Simulation summary

aqueous cleavage of the Si-O bond of Si-OH at a corner of the cube Si8O12, whose other corners bear H (a cluster model of SiO2) by HF with H3O⁺, 3 further explicit waters, etchant at 1 mol/L, its parts already together, an alternative to the lowest path found, associative path by PBE0-D3(BJ)/SMD//B3LYP-D4 (remark: this method missed its lab check) => Δ‡G at 25 °C (greatest increase from the reactants or any preceding local minimum) 88.1 kJ mol⁻¹
an isolated pair of neutral Ga and Y atoms, lowest electronic state found, spin-unrestricted by scalar-relativistic MP2 (remark: less sure, as one determinant describes the pair poorly; unlike r2SCAN's) => number of unpaired electrons (nα − nβ) at r = 2.4 Å 4